DFT results

In3Al3P2N3Sb (Pmm2)
functional: r²SCAN
near-Fermi-level density of states (DOS, window half-width ≈ 0.4 eV): 0.221 states/eV per atom

NiSbO2 (C222_1), treated as non-magnetic
functional: DFT-LDA
near-Fermi-level density of states (DOS, window half-width ≈ 0.4 eV): 0.726 states/eV per atom

Ca5Ir3S12 (P-62m)
functional: optB88-vdW
near-Fermi-level density of states (DOS, window half-width ≈ 0.4 eV): 0.674 states/eV per atom

TaNb5C6 (R3), on the lattice of TaNb5N6
functional: r²SCAN
near-Fermi-level density of states (DOS, window half-width ≈ 0.4 eV): 0.595 states/eV per atom

Nb2Hf2S7Te (Pm)
functional: HSE06+D3(BJ)
near-Fermi-level density of states (DOS, window half-width ≈ 0.4 eV): 0.411 states/eV per atom

Pd2PuSi2 (I4/mmm)
functional: DFT-LDA
near-Fermi-level density of states (DOS, window half-width ≈ 0.4 eV): 1.681 states/eV per atom
maximum spin magnetic moment on a single atom: 4.775 Bohr magnetons

pyrite-type lithium superoxide, external pressure of 10 GPa
functional: DFT-LDA
near-Fermi-level density of states (DOS, window half-width ≈ 0.4 eV): 1.038 states/eV per atom

TaNb3O8 (Pmmm)
functional: GGA-PBEsol
near-Fermi-level density of states (DOS, window half-width ≈ 0.4 eV): 0.452 states/eV per atom

Ca3V2O7 (I4/mmm)
functional: HSE
near-Fermi-level density of states (DOS, window half-width ≈ 0.4 eV): 0.214 states/eV per atom

PtSn2VTe8 (P3m1)
functional: rev-vdW-DF2
near-Fermi-level density of states (DOS, window half-width ≈ 0.4 eV): 0.635 states/eV per atom
degree of spin polarisation around E_F: 31.49 %
maximum spin magnetic moment on a single atom: 1.763 Bohr magnetons

LaCu7O12 (Im-3)
functional: mBEEF
near-Fermi-level density of states (DOS, window half-width ≈ 0.4 eV): 0.379 states/eV per atom

MoFeGa (Imm2), spins parallel
functional: optB86b-vdW
near-Fermi-level density of states (DOS, window half-width ≈ 0.4 eV): 0.734 states/eV per atom
maximum spin magnetic moment on a single atom: 0.000 Bohr magnetons